Simulation summary

* a free-standing (111) film of 3 cation layers cut from polar orthorhombic (Pca21) ZrO2, polar axis c, in-plane lattice relaxed, with areas as cut, bare, faces named by its polarization as cut: r²SCAN+rVV10 (remark: this method missed its lab check; the film left that phase as it relaxed, and what it became depends on the search) change from the bulk in the spacing between cation layers 1 and 2 (counted from the polarization's positive face) 8.0 %, change from the bulk in the spacing between cation layers 2 and 3 (counted from the polarization's positive face) 8.0 %
* substrate-free HfO2 film 3 cation layers thick, cut parallel to the (001) plane of the monoclinic P21/c crystal, without adsorbed species: r²SCAN+rVV10 (remark: this method missed its lab check; it may have no barrier to the lower form; only metastable) change from the bulk in the spacing between cation layers 1 and 2 (counted from the face with the higher vacuum level) 1.9 %, change from the bulk in the spacing between cation layers 2 and 3 (counted from the face with the higher vacuum level) 0.8 %